TiRh<sub>4</sub>Zn<sub>2</sub>Sn (P4/mmm) by r²SCAN -> σ<sub>abs</sub>/V for a small spherical nanoparticle in water at λ = 400–700 nm 9.4 μm²/μm³, σ<sub>abs</sub>/V for a small spherical nanoparticle in water at λ = 700–1350 nm 4.3 μm²/μm³
BaBiNbO6 (P-31c) by r²SCAN -> energy separation between the two highest valence bands 0.00 eV
Ti<sub>3</sub>Ni<sub>4</sub>Bi<sub>4</sub> (I-42m) by r²SCAN -> electric field gradient V<sub>zz</sub> at Ni -3.45 ×10²¹ V/m², asymmetry parameter η of the Ni EFG tensor 0.10, modulus of the nickel nuclear quadrupole coupling e²Qq/h 13.5 MHz, max. NQR freq. (Ni) 6.76 MHz
Li<sub>2</sub>MgCdBi<sub>2</sub> (P-4m2) by r2SCAN+rVV10 -> CBM effective mass 0.03 m_0